Simulation summary

When a neutral O vacancy (VO) in rutile MnO2 (O-rich environment, 24 atoms per supercell) is calculated with DFT (PBEsol), the ΔE_f is 3.03 eV.
We ran WC on a neutral N vacancy (VN) (next to 6 In) in ScInN2 [R-3m] (32-site supercell, all Δμ = 0 relative to the elemental phases) (remark: doubtful: it includes the strain energy of another functional's geometry) and found that its ΔE_f is 1.92 eV.